First-principles data

With r2SCAN+rVV10//rev-vdW-DF2, we obtain for the reaction CH3OH* → CH3* + OH* on Ru(0001) precovered with 1.3 cod per nm² (1.59 nm² cell, cod: 1,5-cyclooctadiene) (remark: the same calculation in rev-vdW-DF2 missed its lab check on clean surfaces' barriers; the clean surface's cell may differ in width) a transition-state destabilization relative to the clean surface, both energies referenced to the gas (positive = less stable) of -0.10 eV.